Simulation summary

Calculations on Cu interstitial near the SiO2/Si3N4 interface (0.5 Å into the amorphous SiO2 from interface 2, bonded to 2 N + 2 O at charge +2, bonded to 1 N + 1 O + 2 Si at charge -1) with HSE06 hybrid DFT (remark: one site in one model) yield a spin-only total magnetic moment of the supercell, charge state +2 of 1 Bohr magnetons, a shortest bond length of the Cu atom, to N, charge state +2 of 1.944 Å, an intrinsic atomic orbital charge, Cu atom, q = +2 of 1.23 e and a largest local magnetic moment by Hirshfeld analysis, on Cu, charge state +2 of 0.62 Bohr magnetons. Calculations on the H-decorated V_O near the interface of HfO2/SiO2/Si(001), model 2 (2.6 Å into the amorphous SiO2 from interface 1, the upper (001) face of silicon against SiO2) with HSE06 hybrid DFT (remark: one site in one model) yield a spin-only total magnetic moment of the supercell, charge state 0 of 1 Bohr magnetons, a shortest bond length of the H atom, to Si, charge state 0 of 1.463 Å, an intrinsic atomic orbital charge, H atom, q = 0 of -0.17 e and a largest local magnetic moment by Hirshfeld analysis, on Si, charge state 0 of 0.67 Bohr magnetons. With HSE06 hybrid DFT, we obtain for interstitial O near the interface of amorphous HfO2 on amorphous InGa3Zn2O8 (0.7 Å into the amorphous HfO2 from interface 1, bonded to 1 O at charge +2, bonded to 2 Hf + 2 Zn at charge -2) (remark: one site in one model) a spin-only total magnetic moment of the supercell, charge state -1 of 1 Bohr magnetons, a shortest bond length of the O atom, to Zn, charge state -1 of 1.997 Å, an intrinsic atomic orbital charge, O atom, q = -1 of -0.73 e and a largest local magnetic moment by Hirshfeld analysis, on O, charge state -1 of 0.69 Bohr magnetons. Calculations on defect complex of N_O and H near the interface of amorphous Al2O3 on amorphous InGaZn4O7 (6.4 angstroms inside the InGaZn4O7 (amorphous) from interface 1) with HSE06 hybrid DFT (remark: one site in one model) yield a spin-only total magnetic moment of the supercell, charge state +5 of 1 Bohr magnetons and a largest local magnetic moment by Hirshfeld analysis, on N, charge state +5 of 0.60 Bohr magnetons. With HSE06 hybrid DFT, we obtain for N replacing O near the interface of an amorphous HfO2 layer on amorphous InGaZn4O7 (distance to interface 2 = 2.8 Å, in a-HfO2, nearest neighbors 3 × Hf, 1 × Zn) (remark: one site in one model) a spin-only total magnetic moment of the supercell, charge state +4 of 1 Bohr magnetons, a shortest bond length of the N atom, to O, charge state +4 of 1.265 Å, an intrinsic atomic orbital charge, N atom, q = +4 of 0.08 e and a largest local magnetic moment by Hirshfeld analysis, on N, charge state +4 of 0.48 Bohr magnetons. With HSE06+D3(BJ), we obtain for Mo replacing Si near the interface of amorphous SiO2 on a single MoS2 layer (within a-SiO2, 4.2 Å beyond interface 2, first shell of 4 O) (remark: one site in one model) a spin-only total magnetic moment of the supercell, charge state +1 of 1 Bohr magnetons, a shortest bond length of the Mo atom, to O, charge state +1 of 1.797 Å, an intrinsic atomic orbital charge, Mo atom, q = +1 of 1.85 e and a largest local magnetic moment by Hirshfeld analysis, on Mo, charge state +1 of 0.76 Bohr magnetons. Calculations on an As dangling bond backed by three Ga, with the As replaced by O, near the HfO2/GaAs(110) interface (interface 2: lower (110) face of GaAs abutting HfO2, 1.1 Å into GaAs) with HSE06 hybrid DFT (remark: one site in one model) yield a spin-only total magnetic moment of the supercell, charge state 0 of 0.00 Bohr magnetons, a shortest bond length of the O atom, to Ga, charge state 0 of 1.911 Å and an intrinsic atomic orbital charge, O atom, q = 0 of -0.77 e. Calculations on defect complex of C_O and H near the interface of amorphous HfO2 on amorphous InGaZnO4 (6.7 angstroms inside the InGaZnO4 (amorphous) from interface 1) with HSE06 hybrid DFT (remark: one site in one model; the passivant doesn't stay bonded at the defect; its depth differs with its charge) yield a spin-only total magnetic moment of the supercell, charge state +3 of 0.00 Bohr magnetons. With HSE06 hybrid DFT, we obtain for an O vacancy with 2 N in place of 2 O beside it near the interface of amorphous Al2O3 on β-Ga2O3(-201) (β-Ga2O3, 1.1 Å from interface 1) (remark: one site in one model) a spin-only total magnetic moment of the supercell, charge state -1 of 1 Bohr magnetons and a largest local magnetic moment by Hirshfeld analysis, on N, charge state -1 of 0.65 Bohr magnetons. With r2SCAN meta-GGA, we obtain for Y_i in Si-rich a-SiN:H with 13 at.% H (total charge +1, sample mean over the set of cells) (remark: the glass is a bond-switching model) a total spin magnetic moment at the top of the migration barrier of 0.0 Bohr magnetons, a distance from Y to its nearest atom at the transition state of migration of 2.05 Å and a deformation energy of the glass at the diffusion transition state of 6.06 eV. With HSE06 hybrid DFT, we obtain for an As dangling bond backed by one each of As, Ga and In, with an OH group added, near the interface of Al2O3 on As-terminated In0.5Ga0.5As(001) (1.3 Å inside In0.5Ga0.5As from interface 2, where its bottom As-terminated (001) surface meets Al2O3) (remark: one site in one model; the passivant doesn't stay bonded at the defect; the defect moves or rebonds away from this site; its depth differs with its charge) a spin-only total magnetic moment of the supercell, charge state -2 of 0.00 Bohr magnetons. With HSE06 hybrid DFT, we obtain for N replacing O near the interface of an amorphous SiO2 layer on amorphous InGaZnO4 (site in the amorphous InGaZnO4 film, 3.0 Å off interface 1, bonds to 1 gallium, 1 indium and 2 zinc) (remark: one site in one model) a spin-only total magnetic moment of the supercell, charge state +2 of 1 Bohr magnetons, a shortest bond length of the N atom, to O, charge state +2 of 1.343 Å, an intrinsic atomic orbital charge, N atom, q = +2 of -0.28 e and a largest local magnetic moment by Hirshfeld analysis, on N, charge state +2 of 0.65 Bohr magnetons. With HSE06 hybrid DFT, we obtain for an O vacancy with added 2 H near the interface of amorphous HfO2 on amorphous SiO2 (model 2) (1.0 Å into the amorphous HfO2 from interface 1) (remark: one site in one model) a spin-only total magnetic moment of the supercell, charge state 0 of 0.00 Bohr magnetons. With HSE06 hybrid DFT, we obtain for an O vacancy with added F near the interface of amorphous ZrO2 on amorphous Al2O3 (0.1 Å into the amorphous Al2O3 from interface 1) (remark: one site in one model) a spin-only total magnetic moment of the supercell, charge state 0 of 1 Bohr magnetons, a shortest bond length of the F atom, to Al, charge state 0 of 1.802 Å, an intrinsic atomic orbital charge, F atom, q = 0 of -0.52 e and a largest local magnetic moment by Hirshfeld analysis, on Zr, charge state 0 of 0.39 Bohr magnetons. Calculations on Cu_i near the SiO2/Si0.75Ge0.25(001) interface, Si0.75Ge0.25 strained to Si (2.3 Å into the Si0.75Ge0.25 from interface 2, bonded to 1 Ge + 5 Si at charge +1) with HSE06 hybrid DFT (remark: one site in one model) yield a spin-only total magnetic moment of the supercell, charge state +1 of 0.00 Bohr magnetons, a shortest bond length of the Cu atom, to Si, charge state +1 of 2.361 Å and an intrinsic atomic orbital charge, Cu atom, q = +1 of 0.76 e. With HSE06 hybrid DFT, we obtain for an O vacancy near the interface of amorphous Al2O3 on bixbyite In2O3(001) (within a-Al2O3, 4.0 Å beyond interface 1, first shell of 3 Al) (remark: one site in one model) a spin-only total magnetic moment of the supercell, charge state +2 of 0.00 Bohr magnetons and a minimum Al–Al distance across the vacancy (q = +2) of 3.06 Å.